[HSE06] Ta2W (space group I4/mmm): V/N = 17.2 Å3/atom
[r2SCAN] trigonal LaO3Y (space group #164): V/N = 15.0 Å3/atom
[rSCAN] hexagonal Al2B6Zn (space group #191): V/N = 8.6 Å3/atom
[PBEsol] orthorhombic NPS (space group #24): V/N = 17.0 Å3/atom